Computed values

Gd-Ta co-doped m-ZrO₂ (P21/c), 3.12 cat% Gd and 3.12 cat% Ta, stress-free, one quasi-random Zr30GdTaO64 cell
functional: DFT (PBEsol)
remark: not checked against measurements
shortest cell edge in the pseudocubic setting: 5.133 Å
intermediate pseudocubic lattice parameter: 5.217 Å
long-axis lattice parameter of the pseudocubic cell: 5.298 Å

amorphous SiO₂ with 4.1×10¹⁴ OH/cm², reaction O-H* + Hf(NMe2)4 → O-Hf(NMe2)3* + HNMe2 (Hf(NMe2)4 = tetrakis(dimethylamido)hafnium) at a full inhibitor layer of butyl(dimethylamino)dimethylsilane (bound by SiMe2(nBu)(NMe2) + H* → SiC6H15* + C2H7N; 2.1 per nm²), 1.45 nm² cell
functional: optB88-vdW//r2SCAN+rVV10
remark: not checked against measurements; from a constrained structure, not a true saddle; one patch of a glass that a learned potential made; the slab has a lower form; the true top may be higher
apparent barrier (transition state vs. separated reactants): -0.07 eV
activation energy E_a referenced to the adsorbed state: 1.10 eV